Computed values

Q: What does HSE06 on r2SCAN geometries give for an In atom (bonded to 4 O at 2.04 to 2.28 Å) in amorphous InGaZnO4 of low density (5.24 g/cm³) (defect-free, quenched sample 2) (remark: such values missed their lab check, which had only other elements; a learned potential made the glass)?
A: The ¹¹⁵In C_Q is -457 MHz.